vdW-DF3-opt1 gives V_Sb⁰ (next to 4 Al) in Al3In3As4Sb2 in Cm (36-atom cell, from the pure elements) (remark: doubtful: it includes the strain energy of another functional's geometry) a formation energy E_f of 2.94 eV.